First-principles data

PBEsol ΔSCF on r²SCAN+rVV10 geometries run on hydroxylated α-cristobalite SiO2(101) (single silanols, 4.9 OH/nm²), Cl atom (bonded to Hf; accepting an H bond from O; Cl-Hf 2.41 Å; one of 2 alike) of intact adsorbed HfCl4, coverage 0.61 per nm² (remark: its lab check passed, but had no case like this) finished: core-level Cl 2p3/2 binding energy (from the vacuum level of the adsorbate-free surface, calibrated to one measured line) = 204.41 eV
HSE06 ΔSCF on r²SCAN+rVV10 geometries run on (NH2 + H)/Si(100)-(2×1) (one pair per dimer, all NH2 on one side of the row), Cl atom (in ClMoO2; bonded to Mo) of the adsorbed product of the step N-H* + MoO2Cl2 → N-MoO2Cl* + HCl, coverage 0.85 per nm² (remark: its lab check passed, but had no case like this; the product may have lower forms; less sure, as electrons probably drifted into a level that the hole pulls down) finished: core-level Cl 2p3/2 binding energy (from the vacuum level of the adsorbate-free surface, calibrated to one measured line) = 203.75 eV
HSE06 ΔSCF on r²SCAN+rVV10 geometries run on a-Al2O3 (7.2 F/nm²), Cl atom (bonded to Ti; Cl-Ti 2.17 Å) of intact adsorbed TiCl4, coverage 0.90 per nm² (remark: its lab check passed, but had no case like this; one small patch, and a learned potential made the glass; the surface is metastable, as it has a lower form; partly dissociated, with a bond stretched by over 18%; a bond of the surface opens) finished: core-level Cl 2p3/2 binding energy (from the vacuum level of the adsorbate-free surface, calibrated to one measured line) = 205.24 eV
PBEsol ΔSCF on r²SCAN+rVV10 geometries run on Ge(111), with one Cl on each top Ge atom, surface Cl atom (bonded to Ge; level with the surface's top heavy atom; one of 9 alike) finished: core-level Cl 2p3/2 binding energy (from the vacuum level, calibrated to one measured line) = 204.22 eV
r²SCAN ΔSCF on r²SCAN+rVV10 geometries run on bare GaAs(110), Cl atom (in Cl3Hf; bonded to Hf; one of 3 alike) of the adsorbed product of the step HfCl4 → HfCl3* + Cl*, coverage 0.74 per nm² (remark: its lab check passed, but had no case like this; the product may have lower forms) finished: core-level Cl 2p3/2 binding energy (from the vacuum level of the adsorbate-free surface, calibrated to one measured line) = 204.78 eV
PBEsol ΔSCF on r²SCAN+rVV10 geometries run on uncovered (0001) face of ruthenium, Cl atom (in C2H6ClSi; bonded to Si, and to Ru of the surface) of reacted SiMe2Cl2 (split into C2H6ClSi (on Ru) and Cl (on Ru)), coverage 0.99 per nm² (remark: its lab check passed, but had no case like this; other products may be lower) finished: core-level Cl 2p3/2 binding energy (from the Fermi level, calibrated to one measured line) = 198.98 eV
r²SCAN ΔSCF on r²SCAN+rVV10 geometries run on clean (-111)-oriented monoclinic HfO2 surface, Cl atom (bonded to Ti) of intact adsorbed TiCl4, coverage 0.76 per nm² (remark: its lab check passed, but had no case like this) finished: core-level Cl 2p3/2 binding energy (from the vacuum level of the adsorbate-free surface, calibrated to one measured line) = 204.34 eV
r²SCAN ΔSCF on r²SCAN+rVV10 geometries run on pristine (010) facet of Pnma NiSi (smallest lattice constant b), Cl atom (in Cl3MoO; bonded to Mo, and to Ni of the surface; one of 2 alike) of reacted MoOCl4 (split into Cl3MoO (on Ni and Si) and Cl (on Si)), coverage 0.89 per nm² (remark: its lab check passed, but had no case like this; the thin slab distorts; the surface is metastable, as it has a lower form; other products may be lower) finished: core-level Cl 2p3/2 binding energy (from the Fermi level, calibrated to one measured line) = 198.04 eV
HSE06 ΔSCF on r²SCAN+rVV10 geometries run on clean GaN(10-10), Cl atom (bonded to Ga of the surface) of the adsorbed product of the step MoO2Cl2 → MoO2Cl* + Cl*, coverage 1.01 per nm² (remark: its lab check passed, but had no case like this; the product may have lower forms) finished: core-level Cl 2p3/2 binding energy (from the vacuum level of the adsorbate-free surface, calibrated to one measured line) = 203.00 eV
RPBE ΔSCF on r²SCAN+rVV10 geometries run on uncovered (111) face of CoSi2 with a terminal silicon–cobalt–silicon trilayer, Cl atom (bonded to B, and to Si of the surface; one of 3 alike) of intact adsorbed BCl3, coverage 0.91 per nm² (remark: its lab check passed, but had no case like this; at best metastable, as a reacted form is lower) finished: core-level Cl 2p3/2 binding energy (from the Fermi level, calibrated to one measured line) = 199.38 eV
r²SCAN ΔSCF on r²SCAN+rVV10 geometries run on O(2×1)/Mo(110) with threefold-hollow adsorption at θ_O = 0.5, Cl atom (bonded to Hf, and to Mo of the surface) of intact adsorbed HfCl4, coverage 0.89 per nm² (remark: its lab check passed, but had no case like this; at best metastable, as a reacted form is lower) finished: core-level Cl 2p3/2 binding energy (from the Fermi level, calibrated to one measured line) = 198.97 eV
r²SCAN ΔSCF on r²SCAN+rVV10 geometries run on clean C54-TiSi2(001) slab, Cl atom (bonded to Si, and to Ti of the surface; one of 2 alike) of intact adsorbed SiHCl3, coverage 0.64 per nm² (remark: its lab check passed, but had no case like this; the thin slab distorts; the surface is metastable, as it has a lower form; at best metastable, as a reacted form is lower) finished: core-level Cl 2p3/2 binding energy (from the Fermi level, calibrated to one measured line) = 201.13 eV
RPBE ΔSCF on r²SCAN+rVV10 geometries run on clean TiN(100), Cl atom (bonded to Ti of the surface) of the adsorbed product of the step MoO2Cl2 → MoO2Cl* + Cl*, coverage 0.86 per nm² (remark: its lab check passed, but had no case like this; the product may have lower forms) finished: core-level Cl 2p3/2 binding energy (from the Fermi level, calibrated to one measured line) = 198.03 eV
PBEsol ΔSCF on r²SCAN+rVV10 geometries run on bare NiAl(110), Cl atom (in ClSn; bonded to Sn, and to Al of the surface) of reacted SnCl4 (split into Cl3Sn (on Al and Ni) and Cl (on Al and Ni)), coverage 1.08 per nm² (remark: its lab check passed, but had no case like this; other products may be lower) finished: core-level Cl 2p3/2 binding energy (from the Fermi level, calibrated to one measured line) = 198.47 eV
RPBE ΔSCF on r²SCAN+rVV10 geometries run on uncovered (110) face of tungsten, Cl atom (bonded to 3 W of the surface) of the adsorbed product of the step MoCl5 → MoCl4* + Cl*, coverage 0.88 per nm² (remark: its lab check passed, but had no case like this; the product may have lower forms) finished: core-level Cl 2p3/2 binding energy (from the Fermi level, calibrated to one measured line) = 199.56 eV
r²SCAN ΔSCF on r²SCAN+rVV10 geometries run on clean RuAl(110), Cl atom (in AlCl2; bonded to Al, and to Ru of the surface) of reacted AlCl3 (split into AlCl2 (on Ru) and Cl (on Al and Ru)), coverage 1.00 per nm² (remark: its lab check passed, but had no case like this; other products may be lower) finished: core-level Cl 2p3/2 binding energy (from the Fermi level, calibrated to one measured line) = 198.69 eV
r²SCAN ΔSCF on r²SCAN+rVV10 geometries run on Si3N4(0001) (β phase, NH2: 6.0 nm⁻², NH: 6.0 nm⁻²), Cl atom (in ClH4HfN2; bonded to Hf; accepting an H bond from N) of the adsorbed product of the step N-HfCl2(NH2)* + NH3 → N-HfCl(NH2)2* + HCl (earlier: HfCl4 binds at N-H and loses Cl as HCl, then NH3 replaces the grafted group's Cl with NH2, releasing HCl), coverage 0.67 per nm² (remark: its lab check passed, but had no case like this; the product may have lower forms) finished: core-level Cl 2p3/2 binding energy (from the vacuum level of the adsorbate-free surface, calibrated to one measured line) = 201.66 eV
PBEsol ΔSCF on r²SCAN+rVV10 geometries run on bare, unpassivated amorphous InGaZnO4, Cl atom (in BCl2; bonded to B, and to Zn of the surface) of reacted BCl3 (split into BCl2 (on O and Zn) and Cl (on Ga)), coverage 0.86 per nm² (remark: its lab check passed, but had no case like this; one small patch, and a learned potential made the glass; other products may be lower) finished: core-level Cl 2p3/2 binding energy (from the vacuum level of the adsorbate-free surface, calibrated to one measured line) = 205.93 eV
r²SCAN ΔSCF on r²SCAN+rVV10 geometries run on uncovered (111) face of copper, Cl atom (bonded to 3 Cu of the surface; one of 3 alike) of reacted SbCl3 (split into Sb (on Cu) and 3 × Cl (on Cu)), coverage 1.14 per nm² (remark: its lab check passed, but had no case like this; other products may be lower) finished: core-level Cl 2p3/2 binding energy (from the Fermi level, calibrated to one measured line) = 198.31 eV
PBEsol ΔSCF on r²SCAN+rVV10 geometries run on hydroxylated monoclinic ZrO2(-111), with 4.5 bridging OH per nm², Cl atom (in ClMoO2; bonded to Mo) of the adsorbed product of the step O-H* + MoO2Cl2 → O-MoO2Cl* + HCl, coverage 0.75 per nm² (remark: its lab check passed, but had no case like this; the product may have lower forms) finished: core-level Cl 2p3/2 binding energy (from the vacuum level of the adsorbate-free surface, calibrated to one measured line) = 203.92 eV
r²SCAN ΔSCF on r²SCAN+rVV10 geometries run on uncovered (111) face of iridium, Cl atom (in Cl3Si; bonded to Si; one of 2 alike) of reacted SiCl4 (split into Cl3Si (on Ir) and Cl (on Ir)), coverage 0.98 per nm² (remark: its lab check passed, but had no case like this; other products may be lower) finished: core-level Cl 2p3/2 binding energy (from the Fermi level, calibrated to one measured line) = 198.88 eV
RPBE ΔSCF on r²SCAN+rVV10 geometries run on uncovered (111) face of rhodium, Cl atom (bonded to Nb, and to 2 Rh of the surface; one of 2 alike) of intact adsorbed NbCl5, coverage 1.01 per nm² (remark: its lab check passed, but had no case like this; at best metastable, as a reacted form is lower) finished: core-level Cl 2p3/2 binding energy (from the Fermi level, calibrated to one measured line) = 198.66 eV
HSE06 ΔSCF on r²SCAN+rVV10 geometries run on clean anatase-TiO2(101) slab, Cl atom (bonded to Ti of the surface; one of 2 alike) of the adsorbed product of the step HfCl3* → HfCl2* + Cl* (earlier: HfCl4 dissociates at its bond to Cl), coverage 0.86 per nm² (remark: its lab check passed, but had no case like this; the product may have lower forms) finished: core-level Cl 2p3/2 binding energy (from the vacuum level of the adsorbate-free surface, calibrated to one measured line) = 203.07 eV
r²SCAN ΔSCF on r²SCAN+rVV10 geometries run on bare β-Ga2O3(010), Cl atom (in Cl3Hf; bonded to Hf, and to Ga of the surface; one of 2 alike) of the adsorbed product of the step HfCl4 → HfCl3* + Cl*, coverage 0.73 per nm² (remark: its lab check passed, but had no case like this; the surface is metastable, as it has a lower form; the product may have lower forms) finished: core-level Cl 2p3/2 binding energy (from the vacuum level of the adsorbate-free surface, calibrated to one measured line) = 205.31 eV